Within PBEsol+DMFT, cubic GaMoTi2 (space group #225) is found to have a largest lasting moment of a d shell in the paramagnet of 0.104 μB, a largest instantaneous moment of a d shell of 1.645 μB and a mass enhancement of the quasiparticles of 1.150.